Computed values

We ran PBEsol on Co_Cr in tetragonal FeCr2S4 (iron chromium sulfide) [I4_1/amd, No. 141] (1 in 8) and found that its unit-cell parameter a is 6.820 Å, its c lattice constant is 9.636 Å, its average bond length at the dopant site (6 nearest neighbors) is 2.279 Å and its ΔV_atom/V_atom is -1.692 %. We ran PBEsol on Al6PAs2Sb3 [P3m1] and found that its unit-cell parameter a is 4.158 Å and its c lattice constant is 20.42 Å.